reaction Cu(dmap)2(g) + 2 [Al(CH3)2Cl]2(g) → Cu(s) + 2 Al(dmap)(CH3)2(g) + 2 Al(CH3)Cl2(g) + 2 CH3(g), dmap: 1-dimethylamino-2-propoxide by ωB97M(2) with measured sublimation enthalpies (remark: the same calculation in ωB97M-V missed its lab check) -> ΔH_298K for the reaction 1.69 eV
the reaction WCl6(g) + 3 CH3CH2OH(g) → W(s) + 3 CH3CHO(g) + 6 HCl(g) by ωB97M-V with measured sublimation enthalpies (remark: this method missed its lab check) -> ΔH_298K for the reaction 1.75 eV
reaction MoCl5(g) + 13 SiHCl3(g) → MoSi2(s) + 11 SiCl4(g) + 13/2 H2(g) by CCSD(T) with measured sublimation enthalpies and rev-vdW-DF2's formation energy of the solid -> ΔH_298K for the reaction -6.40 eV
reaction 3 Cu(P(CH3)3)Cp(g) + 3/2 [Al(CH3)2Cl]2(g) → Cu3Al(s) + Al(CH3)2Cp(g) + AlCl3(g) + 2 CpH(g) + 3 P(CH3)3(g) + 2 C2H4(g) + H2(g) by ωB97M-V with measured sublimation enthalpies and rev-vdW-DF2's formation energy of the solid (remark: this method missed its lab check) -> ΔH_298K for the reaction 2.88 eV
the reaction Pt(CH3)2(CO)2(g) + HCHO(g) → Pt(s) + 3 CO(g) + 2 CH4(g) by ωB97M(2) with measured sublimation enthalpies (remark: the same calculation in ωB97M-V missed its lab check) -> ΔH_298K for the reaction -1.32 eV
reaction Ru(cymene)(chd)(g) → Ru(s) + cymene(g) + C6H6(g) + H2(g), chd: 1,3-cyclohexadiene, cymene: p-cymene by ωB97M-V with measured sublimation enthalpies (remark: this method missed its lab check) -> ΔH_298K for the reaction -1.27 eV
reaction ScCp2Cl(g) + 1/2 Si2H6(g) → ScSi(s) + 2 CpH(g) + HCl(g) by CCSD(T) with measured sublimation enthalpies and rev-vdW-DF2's formation energy of the solid -> ΔH_298K for the reaction 2.56 eV
Co(CH2CHCH2)(CO)3(g) + 3 H2O2(g) → Co(s) + 3 CO2(g) + 3 CO(g) + 11/2 H2(g) by ωB97M(2) with measured sublimation enthalpies (remark: the same calculation in ωB97M-V missed its lab check) -> ΔH_298K for the reaction -4.93 eV
reaction 2 Co(iPr-amd)2(g) + SiH2I2(g) → Co2Si(s) + 2 HiPr-amd(g) + 2 CH3CH(CH3)NCCH2(g) + 2 CH3CN(g) + C2H4(g) + 2 H2(g) + 2 HI(g), HiPr-amd: N,N'-diisopropylacetamidine, iPr-amd: N,N'-diisopropylacetamidinate by ωB97M(2) with measured sublimation enthalpies and rev-vdW-DF2's formation energy of the solid (remark: the same calculation in ωB97M-V missed its lab check) -> ΔH_298K for the reaction 5.00 eV
the reaction 1/2 [RhCl(PF3)2]2(g) + 1/10 Si2H6(g) → Rh(s) + 2 PF3(g) + 1/5 SiCl2(g) + 3/5 HCl(g) by ωB97M-V with measured sublimation enthalpies (remark: this method missed its lab check) -> ΔH_298K for the reaction 0.59 eV
reaction NiCp(NO)(g) + 3/2 chd(g) → Ni(s) + 3/2 C6H6(g) + CpH(g) + 1/2 N2(g) + H2O(g), chd: 1,3-cyclohexadiene by CCSD(T) with measured sublimation enthalpies -> ΔH_298K for the reaction -2.96 eV
the reaction ScCp2Cl(g) + 2 [AlI3]2(g) + 7 H2(g) → Al3Sc(s) + AlCl(g) + 2 CpH(g) + 12 HI(g) by CCSD(T) with measured sublimation enthalpies and rev-vdW-DF2's formation energy of the solid -> ΔH_298K for the reaction 16.67 eV
reaction 13 Al(CH3)3(g) + 5/2 [NiCl2]2(g) → Ni5Al3(s) + 10 Al(CH3)2Cl(g) + 19 CH3(g) by ωB97M-V with measured sublimation enthalpies and rev-vdW-DF2's formation energy of the solid (remark: this method missed its lab check) -> ΔH_298K for the reaction 13.84 eV
reaction 9 Cu(hfac)(vtms)(g) + 67 [Al(CH3)2Cl]2(g) + 117/2 H2(g) → Cu9Al4(s) + 63 AlH(CH3)2(g) + 67 Al(CH3)Cl2(g) + 9 vtms(g) + 18 C2H2(g) + 18 CO(g) + 66 CH3(g) + 54 HF(g), hfac: hexafluoroacetylacetonate, vtms: vinyltrimethylsilane, SiC5H12 by ωB97M-V with measured sublimation enthalpies and rev-vdW-DF2's formation energy of the solid (remark: this method missed its lab check) -> ΔH_298K for the reaction 267.73 eV
Ir(CH2CHCH2)3(g) + 3 HCHO(g) → Ir(s) + 3 CH2CCH2(g) + 3 CO(g) + 9/2 H2(g) by ωB97M(2) with measured sublimation enthalpies (remark: the same calculation in ωB97M-V missed its lab check) -> ΔH_298K for the reaction 4.23 eV
reaction 5 TiF4(g) + 112/9 SiCl4(g) + 16 H2(g) → Ti5Si3(s) + 80/9 SiCl2F2(g) + 5/9 SiF4(g) + 32 HCl(g) by ωB97M(2) with measured sublimation enthalpies and rev-vdW-DF2's formation energy of the solid (remark: the same calculation in ωB97M-V missed its lab check) -> ΔH_298K for the reaction 17.37 eV